Compound, Case, Method, Remark, Result
bare W(110) surface, "reaction Hf(NMe2)4 → Hf(NMe2)3* + NMe2* (Hf(NMe2)4 = tetrakis(dimethylamido)hafnium) at a full inhibitor layer of diethyl disulfide (bound by Et2S2 → 2 C2H5S*; 2.7 per nm²), slab cell with a surface area of 1.48 nm²", r2SCAN+rVV10, "the inhibitors move aside, over an unknown barrier", interatomic distance between the reacting hafnium and nitrogen atoms at the transition state 2.87 Å; interatomic distance between the reacting nitrogen and tungsten atoms at the transition state 2.15 Å
bare Co(0001), "bis(ethylcyclopentadienyl)ruthenium adsorbed on a full inhibitor layer of acetic acid (bound by AcOH → C2H3O2* + ½ H2; 6.8 per nm²), less one molecule per cell,, 1.47 nm² cell, gas at 10 Pa", transition-state theory on rev-vdW-DF2//r2SCAN+rVV10, not checked against measurements; with estimated vibrations, "common logarithm of the fraction of sites occupied by the intact molecule at equilibrium at 250 °C, disregarding reactions -9.5"
bare Ru(0001) surface, "reaction Hf(MeCp)2Me2 → HfC7H10* + C6H7* + CH3* (in which further bonds part too; Hf(MeCp)2Me2 = dimethylbis(methylcyclopentadienyl)hafnium), cell footprint 1.57 nm², gas pressure set to 10 Pa", transition-state theory on rev-vdW-DF2//r2SCAN+rVV10, this method missed its lab check on sticking probabilities; a higher saddle may lie on the way; a lower path may exist; other bonds change too; the saddle may be that of another motion, "log k_b (base 10, backward reaction, s⁻¹) at 250 °C -1.2; log10 of the reactive sticking probability at 250 °C 0.0"
a-SiO2 (4.1 OH/nm²), "reaction [C4H10O2Si]H* + Ru(EtCp)2 → [C4H10O2Si]Ru(EtCp)* + EtCpH (Ru(EtCp)2 = bis(ethylcyclopentadienyl)ruthenium) at a full inhibitor layer of butyltrihydroxysilane (bound by Si(nBu)(OH)3 + H* → SiC4H11O2* + H2O; 2.8 per nm²), less one molecule per cell,, cell footprint 1.45 nm², gas pressure set to 10 Pa", transition-state theory on rev-vdW-DF2//r2SCAN+rVV10, not checked against measurements; an unconfirmed saddle; one patch of a glass that a learned potential made; the slab has a lower form; with estimated vibrations, "Arrhenius E_a of the reaction from the adsorbed state at 250 °C 2.08 eV; log k_b (base 10, backward reaction, s⁻¹) at 250 °C 3.8; log10 of the reactive sticking probability at 250 °C -19.0"
a-HfO2 (6.7 OH/nm²), "(cyclopentadienyl)tris(dimethylamido)hafnium adsorbed on a full inhibitor layer of octylphosphonic acid (bound by OctPO3H2 + OH* → PC8H17O3* + H* + H2O; 5.0 per nm²), cell footprint 1.19 nm², gas pressure set to 10 Pa", transition-state theory on HSE06-D3(BJ)//r2SCAN+rVV10, not checked against measurements; one patch of a glass that a learned potential made; the reference layer relaxed to a lower form; with estimated vibrations, "common logarithm of the fraction of sites occupied by the intact molecule at equilibrium at 250 °C, disregarding reactions -10.2"
bare Cu(111) surface, "reaction [C6H8]H* + RuO4 → [C6H8]ORuO2(OH)* at a full inhibitor layer of 1-hexyne (bound by BuCCH → C6H9* + ½ H2; 6.1 per nm²), cell footprint 1.48 nm², gas pressure set to 10 Pa", transition-state theory on r2SCAN+rVV10, "not checked against measurements; an unconfirmed saddle; each molecule is taken to wait as the bound ion; the adsorbed precursor is ionized, so this holds only at about one per cell; with estimated vibrations", "log10 of the forward prefactor in s⁻¹ at 250 °C, with the adsorbed state as the initial state 11.6; decadic logarithm of the rate coefficient in s⁻¹ for reaction out of the adsorbed state at 250 °C -0.1"
amorphous MoO3 with 4.1 OH/nm² (model of the native oxide on Mo), "reaction O-[C4H12NSi]* + HfCl4 → O-HfCl3* + [C4H12NSi]Cl at a full inhibitor layer of bis(dimethylamino)dimethylsilane (bound by SiMe2(NMe2)2 + H* → SiC4H12N* + C2H7N; 2.0 per nm²), cell footprint 1.46 nm², gas pressure set to 10 Pa", transition-state theory on optB88-vdW//r2SCAN+rVV10, not checked against measurements; an unconfirmed saddle; one patch of a glass that a learned potential made; with estimated vibrations, "log10(r_net / s⁻¹) per site at 150 °C, competing reactions neglected -0.8; log10(r_net / s⁻¹) per site at 250 °C, competing reactions neglected 0.1; log10(r_net / s⁻¹) per site at 350 °C, competing reactions neglected 0.0"
amorphous Si3N4 with surface densities of 4.3 NH2 and 4.3 NH per nm², "bis(ethylcyclopentadienyl)ruthenium adsorbed on a full inhibitor layer of (3-aminopropyl)triethoxysilane (bound by APTES → SiC9H22NO3* + H*; 1.7 per nm²), less one molecule per cell,, cell footprint 1.16 nm², gas pressure set to 10 Pa", transition-state theory on HSE06-D3(BJ)//r2SCAN+rVV10, not checked against measurements; one patch of a glass that a learned potential made; the slab has a lower form; with estimated vibrations, "common logarithm of the fraction of sites occupied by the intact molecule at equilibrium at 250 °C, disregarding reactions -3.1"
pristine (100) surface of TiN, "reaction Ru(cymene)(chd) → Ru(cymene)* + chd* (Ru(cymene)(chd) = (1,3-cyclohexadiene)(p-cymene)ruthenium) at a full inhibitor layer of bis(dimethylamino)dimethylsilane (bound by SiMe2(NMe2)2 → SiC4H12N* + C2H6N*; 1.1 per nm²), slab cell with a surface area of 1.78 nm²", optB88-vdW//r2SCAN+rVV10, not checked against measurements; an unconfirmed saddle; other bonds change too, transition-state energy relative to the separated reactants 1.21 eV; reaction barrier from the adsorbed state 2.23 eV
"amorphous WO3 with 4.1 OH per nm² (a model of tungsten's native oxide), carrying the product of O-H* + Ru(dmbd)(CO)3 → O-Ru(CO)3(dmbd·H)*", "reaction Ru(CO)3(dmbd·H)* + H2 → RuH(CO)3* + dmbd·H2, slab cell with a surface area of 1.46 nm²", r2SCAN+rVV10, not checked against measurements; one patch of a glass that a learned potential made, reaction energy from the separated reactants to the separated products -0.02 eV
"OH-terminated disordered RuO2 layer on Ru(0001) at 3.8 OH/nm², modelling native ruthenium oxide", "reaction Ru(EtCp)2 → Ru(EtCp)* + EtCp* (Ru(EtCp)2 = bis(ethylcyclopentadienyl)ruthenium), slab cell with a surface area of 1.57 nm²", optB88-vdW//r2SCAN+rVV10, not checked against measurements; its electronic state is in doubt; one patch of a glass that a learned potential made, ΔE_rxn (separated reactants → adsorbed products) 0.21 eV
bare Pt(111), "reaction C6H17N2Si* → CH2* + C5H15N2Si* at a full inhibitor layer of bis(dimethylamino)dimethylsilane (bound by SiMe2(NMe2)2 → SiC6H17N2* + ½ H2; 1.2 per nm²), 1.67 nm² cell", rev-vdW-DF2//r2SCAN+rVV10, r2SCAN+rVV10 missed its lab check on layers' densities and losses, reaction barrier 1.19 eV